First-principles data

r2SCAN gives (10$\bar{1}$0) cleavage through a layer of interstitial H in hexagonal silicon nitride (Si$_3$N$_4$) (No. 176) (β-Si3N4-type structure, 9.06 H per nm² or 2 per primitive cell of the plane, neutral cell, cut between atomic planes 1.24 Å apart, with Si outermost on both sides) (remark: the guest affects this cut only indirectly) an ideal work of separation (rigid, fully separated) of 6.901 J/m^2. r2SCAN predicts that (100) cleavage through a layer of substitutional Cd on Mo sites in cubic molybdenum (Mo) (No. 229) (2.52 Cd per nm² or 1 per 4 primitive cells of the plane, neutral cell, cut between atomic planes 1.58 Å apart) (remark: r2SCAN probably overstates the clean faces' magnetism) has an ideal work of separation (rigid, fully separated) of 6.368 J/m^2. r2SCAN predicts that (100) cleavage through a layer of substitutional Zr on Ti sites in cubic titanium nitride (TiN) (No. 225) (2.79 Zr per nm² or 1 per 4 primitive cells of the plane, neutral cell, cut between atomic planes 2.12 Å apart, with Ti and N outermost on both sides) has a decohesion energy without relaxation at a separation of 2.2 Å beyond the equilibrium interplanar spacing of 3.096 J/m^2 and an ideal work of separation (rigid, fully separated) of 3.406 J/m^2. r2SCAN predicts that (111) cleavage through a layer of substitutional La on Rh sites in cubic rhodium metal (Rh) (No. 225) (4.0 La per nm² or 1 per 4 primitive cells of the plane, neutral cell, cut between atomic planes 2.19 Å apart) (remark: r2SCAN probably overstates the clean faces' magnetism) has a decohesion energy without relaxation at a separation of 0.25 Å beyond the equilibrium interplanar spacing of 0.293 J/m^2, a decohesion energy without relaxation at a separation of 0.45 Å beyond the equilibrium interplanar spacing of 0.737 J/m^2, a decohesion energy without relaxation at a separation of 0.52 Å beyond the equilibrium interplanar spacing of 0.904 J/m^2, a decohesion energy without relaxation at a separation of 0.65 Å beyond the equilibrium interplanar spacing of 1.213 J/m^2, a decohesion energy without relaxation at a separation of 0.9 Å beyond the equilibrium interplanar spacing of 1.760 J/m^2 and a decohesion energy without relaxation at a separation of 1.4 Å beyond the equilibrium interplanar spacing of 2.572 J/m^2. r2SCAN predicts that cleavage on the (101) plane of Ti2N (P42/mnm) (anti-rutile-type structure, cut between atomic planes 1.05 Å apart, with Ti outermost on both sides) (remark: r2SCAN probably overstates the clean faces' magnetism) has a decohesion energy without relaxation at a separation of 1.05 Å beyond the equilibrium interplanar spacing of 3.257 J/m^2, a decohesion energy without relaxation at a separation of 1.4 Å beyond the equilibrium interplanar spacing of 4.067 J/m^2, a decohesion energy without relaxation at a separation of 1.9 Å beyond the equilibrium interplanar spacing of 4.609 J/m^2, a decohesion energy without relaxation at a separation of 2.6 Å beyond the equilibrium interplanar spacing of 5.008 J/m^2, a decohesion energy without relaxation at a separation of 3.6 Å beyond the equilibrium interplanar spacing of 5.293 J/m^2 and an ideal work of separation (rigid, fully separated) of 5.449 J/m^2. r2SCAN predicts that (110) cleavage of cubic strontium oxide (SrO) (No. 225) (cut between atomic planes 1.82 Å apart, with Sr and O outermost on both sides) has a decohesion energy without relaxation at a separation of 1.05 Å beyond the equilibrium interplanar spacing of 1.406 J/m^2, a decohesion energy without relaxation at a separation of 1.4 Å beyond the equilibrium interplanar spacing of 1.874 J/m^2, a decohesion energy without relaxation at a separation of 1.9 Å beyond the equilibrium interplanar spacing of 2.350 J/m^2, a decohesion energy without relaxation at a separation of 2.6 Å beyond the equilibrium interplanar spacing of 2.723 J/m^2, a decohesion energy without relaxation at a separation of 3.6 Å beyond the equilibrium interplanar spacing of 2.935 J/m^2 and an ideal work of separation (rigid, fully separated) of 3.024 J/m^2. r2SCAN gives (10$\bar{1}$0) cleavage through a layer of substitutional Fe on Al sites in hexagonal aluminum nitride (AlN) (No. 186) (wurtzite structure, 1.62 Fe per nm² or 1 per 4 primitive cells of the plane, neutral cell, cut between atomic planes 1.79 Å apart, with Al and N outermost on both sides) a decohesion energy without relaxation at a separation of 0.25 Å beyond the equilibrium interplanar spacing of 0.562 J/m^2, a decohesion energy without relaxation at a separation of 0.45 Å beyond the equilibrium interplanar spacing of 1.384 J/m^2, a decohesion energy without relaxation at a separation of 0.65 Å beyond the equilibrium interplanar spacing of 2.230 J/m^2, a decohesion energy without relaxation at a separation of 0.9 Å beyond the equilibrium interplanar spacing of 3.165 J/m^2, a decohesion energy without relaxation at a separation of 1.4 Å beyond the equilibrium interplanar spacing of 4.461 J/m^2 and a decohesion energy without relaxation at a separation of 2.2 Å beyond the equilibrium interplanar spacing of 5.360 J/m^2. r2SCAN predicts that (0001) cleavage through a layer of substitutional Co on Ru sites in hexagonal ruthenium (Ru) (No. 194) (7.9 Co per nm² or 1 per 2 primitive cells of the plane, neutral cell, cut between atomic planes 2.13 Å apart) has a decohesion energy without relaxation at a separation of 0.25 Å beyond the equilibrium interplanar spacing of 0.432 J/m^2, a decohesion energy without relaxation at a separation of 0.45 Å beyond the equilibrium interplanar spacing of 1.088 J/m^2, a decohesion energy without relaxation at a separation of 0.57 Å beyond the equilibrium interplanar spacing of 1.520 J/m^2, a decohesion energy without relaxation at a separation of 0.65 Å beyond the equilibrium interplanar spacing of 1.809 J/m^2, a decohesion energy without relaxation at a separation of 0.9 Å beyond the equilibrium interplanar spacing of 2.659 J/m^2 and a decohesion energy without relaxation at a separation of 1.4 Å beyond the equilibrium interplanar spacing of 3.927 J/m^2. r2SCAN gives cleavage on the (001) plane of TiO2 (P42/mnm) (rutile-type structure, cut between atomic planes 1.48 Å apart, with Ti and O outermost on both sides) a decohesion energy without relaxation at a separation of 1.05 Å beyond the equilibrium interplanar spacing of 3.388 J/m^2, a decohesion energy without relaxation at a separation of 1.4 Å beyond the equilibrium interplanar spacing of 4.177 J/m^2, a decohesion energy without relaxation at a separation of 1.9 Å beyond the equilibrium interplanar spacing of 4.835 J/m^2, a decohesion energy without relaxation at a separation of 2.6 Å beyond the equilibrium interplanar spacing of 5.245 J/m^2, a decohesion energy without relaxation at a separation of 3.6 Å beyond the equilibrium interplanar spacing of 5.427 J/m^2 and an ideal work of separation (rigid, fully separated) of 5.479 J/m^2. r2SCAN predicts that (211) cleavage of cubic strontium fluoride (SrF$_2$) (No. 225) (fluorite-type structure, cut between atomic planes 1.18 Å apart, with Sr and F outermost on both sides) has a decohesion energy without relaxation at a separation of 0.15 Å beyond the equilibrium interplanar spacing of 0.052 J/m^2, a decohesion energy without relaxation at a separation of 0.3 Å beyond the equilibrium interplanar spacing of 0.174 J/m^2, a decohesion energy without relaxation at a separation of 0.45 Å beyond the equilibrium interplanar spacing of 0.334 J/m^2, a decohesion energy without relaxation at a separation of 0.6 Å beyond the equilibrium interplanar spacing of 0.511 J/m^2, a decohesion energy without relaxation at a separation of 0.68 Å beyond the equilibrium interplanar spacing of 0.607 J/m^2 and a decohesion energy without relaxation at a separation of 0.8 Å beyond the equilibrium interplanar spacing of 0.750 J/m^2. r2SCAN predicts that cleavage through a sheet of Mo on Co sites in the (111) plane of CoSi2 (Fm-3m) (fluorite-type structure, 2.05 Mo per nm² or 1 per 4 primitive cells of the plane, neutral cell, cut between atomic planes 1.53 Å apart, with Si outermost on both sides) has an ideal work of separation (rigid, fully separated) of 3.351 J/m^2. r2SCAN gives (100) cleavage of cubic Cu$_3$Pt (No. 221) (L12 structure, cut between atomic planes 1.84 Å apart, with Cu and Pt outermost on one side and Cu on the other) a decohesion energy without relaxation at a separation of 0.15 Å beyond the equilibrium interplanar spacing of 0.094 J/m^2, a decohesion energy without relaxation at a separation of 0.3 Å beyond the equilibrium interplanar spacing of 0.364 J/m^2, a decohesion energy without relaxation at a separation of 0.45 Å beyond the equilibrium interplanar spacing of 0.718 J/m^2, a decohesion energy without relaxation at a separation of 0.6 Å beyond the equilibrium interplanar spacing of 1.104 J/m^2, a decohesion energy without relaxation at a separation of 0.8 Å beyond the equilibrium interplanar spacing of 1.610 J/m^2 and a decohesion energy without relaxation at a separation of 1.05 Å beyond the equilibrium interplanar spacing of 2.170 J/m^2. r2SCAN predicts that (100) cleavage of cubic aluminum phosphide (AlP) (No. 216) (cut between atomic planes 1.37 Å apart, with Al outermost on one side and P on the other) has a decohesion energy without relaxation at a separation of 1.05 Å beyond the equilibrium interplanar spacing of 2.724 J/m^2, a decohesion energy without relaxation at a separation of 1.4 Å beyond the equilibrium interplanar spacing of 3.696 J/m^2, a decohesion energy without relaxation at a separation of 1.9 Å beyond the equilibrium interplanar spacing of 4.516 J/m^2, a decohesion energy without relaxation at a separation of 2.6 Å beyond the equilibrium interplanar spacing of 4.957 J/m^2 and a decohesion energy without relaxation at a separation of 3.6 Å beyond the equilibrium interplanar spacing of 5.183 J/m^2. r2SCAN gives (111) cleavage of cubic CuZn (No. 221) (cut between atomic planes 0.84 Å apart, with Zn outermost on one side and Cu on the other) a decohesion energy without relaxation at a separation of 1.4 Å beyond the equilibrium interplanar spacing of 2.246 J/m^2, a decohesion energy without relaxation at a separation of 1.9 Å beyond the equilibrium interplanar spacing of 2.807 J/m^2, a decohesion energy without relaxation at a separation of 2.6 Å beyond the equilibrium interplanar spacing of 3.256 J/m^2, a decohesion energy without relaxation at a separation of 3.6 Å beyond the equilibrium interplanar spacing of 3.512 J/m^2 and an ideal work of separation (rigid, fully separated) of 3.596 J/m^2. r2SCAN gives (100) cleavage of cubic cadmium telluride (CdTe) (No. 216) (cut between atomic planes 1.64 Å apart, with Te outermost on one side and Cd on the other) (remark: may depend on the slab's thickness) an ideal work of separation (rigid, fully separated) of 2.275 J/m^2. r2SCAN gives (001) cleavage through a layer of interstitial C in tetragonal molybdenum disilicide (MoSi$_2$) (No. 139) (C11b structure, 2.44 C per nm² or 1 per 4 primitive cells of the plane, neutral cell, cut between atomic planes 1.33 Å apart, with Si outermost on both sides) a decohesion energy without relaxation at a separation of 2.2 Å beyond the equilibrium interplanar spacing of 3.613 J/m^2 and an ideal work of separation (rigid, fully separated) of 3.895 J/m^2. r2SCAN predicts that cleavage through a sheet of Hf on Cu sites in the (100) plane of Cu (Fm-3m) (3.92 Hf per nm² or 1 per 4 primitive cells of the plane, neutral cell, cut between atomic planes 1.79 Å apart) has a decohesion energy without relaxation at a separation of 0.25 Å beyond the equilibrium interplanar spacing of 0.253 J/m^2, a decohesion energy without relaxation at a separation of 0.45 Å beyond the equilibrium interplanar spacing of 0.667 J/m^2, a decohesion energy without relaxation at a separation of 0.61 Å beyond the equilibrium interplanar spacing of 1.044 J/m^2, a decohesion energy without relaxation at a separation of 0.65 Å beyond the equilibrium interplanar spacing of 1.139 J/m^2, a decohesion energy without relaxation at a separation of 0.9 Å beyond the equilibrium interplanar spacing of 1.712 J/m^2 and a decohesion energy without relaxation at a separation of 1.4 Å beyond the equilibrium interplanar spacing of 2.602 J/m^2. r2SCAN predicts that (10$\bar{1}$0) cleavage of hexagonal beryllium oxide (BeO) (No. 186) (wurtzite structure, cut between atomic planes 1.56 Å apart, with Be and O outermost on both sides) has a decohesion energy without relaxation at a separation of 1.05 Å beyond the equilibrium interplanar spacing of 3.318 J/m^2, a decohesion energy without relaxation at a separation of 1.4 Å beyond the equilibrium interplanar spacing of 3.942 J/m^2, a decohesion energy without relaxation at a separation of 1.9 Å beyond the equilibrium interplanar spacing of 4.426 J/m^2, a decohesion energy without relaxation at a separation of 2.6 Å beyond the equilibrium interplanar spacing of 4.709 J/m^2, a decohesion energy without relaxation at a separation of 3.6 Å beyond the equilibrium interplanar spacing of 4.825 J/m^2 and an ideal work of separation (rigid, fully separated) of 4.852 J/m^2. r2SCAN predicts that (10$\bar{1}$0) cleavage of hexagonal molybdenum phosphide (MoP) (No. 187) (WC-type structure, cut between atomic planes 1.87 Å apart, with P outermost on one side and Mo on the other) (remark: r2SCAN probably overstates the clean faces' magnetism) has a decohesion energy without relaxation at a separation of 1.05 Å beyond the equilibrium interplanar spacing of 3.296 J/m^2, a decohesion energy without relaxation at a separation of 1.4 Å beyond the equilibrium interplanar spacing of 4.079 J/m^2, a decohesion energy without relaxation at a separation of 1.9 Å beyond the equilibrium interplanar spacing of 4.656 J/m^2, a decohesion energy without relaxation at a separation of 2.6 Å beyond the equilibrium interplanar spacing of 4.962 J/m^2, a decohesion energy without relaxation at a separation of 3.6 Å beyond the equilibrium interplanar spacing of 5.091 J/m^2 and an ideal work of separation (rigid, fully separated) of 5.148 J/m^2. r2SCAN predicts that cleavage on the (10-10) plane of ZnS (P63mc) (wurtzite structure, cut between atomic planes 2.20 Å apart, with Zn and S outermost on both sides) has a decohesion energy without relaxation at a separation of 1.4 Å beyond the equilibrium interplanar spacing of 1.352 J/m^2, a decohesion energy without relaxation at a separation of 1.9 Å beyond the equilibrium interplanar spacing of 1.558 J/m^2, a decohesion energy without relaxation at a separation of 2.6 Å beyond the equilibrium interplanar spacing of 1.685 J/m^2, a decohesion energy without relaxation at a separation of 3.6 Å beyond the equilibrium interplanar spacing of 1.742 J/m^2 and an ideal work of separation (rigid, fully separated) of 1.765 J/m^2. r2SCAN gives (100) cleavage of cubic trinickel silicide (Ni$_3$Si) (No. 221) (L12 structure, cut between atomic planes 1.73 Å apart, with Ni and Si outermost on one side and Ni on the other) (remark: r2SCAN probably overstates the clean faces' magnetism) a decohesion energy without relaxation at a separation of 1.05 Å beyond the equilibrium interplanar spacing of 3.241 J/m^2, a decohesion energy without relaxation at a separation of 1.4 Å beyond the equilibrium interplanar spacing of 4.093 J/m^2, a decohesion energy without relaxation at a separation of 1.9 Å beyond the equilibrium interplanar spacing of 4.817 J/m^2, a decohesion energy without relaxation at a separation of 2.6 Å beyond the equilibrium interplanar spacing of 5.282 J/m^2, a decohesion energy without relaxation at a separation of 3.6 Å beyond the equilibrium interplanar spacing of 5.470 J/m^2 and an ideal work of separation (rigid, fully separated) of 5.537 J/m^2.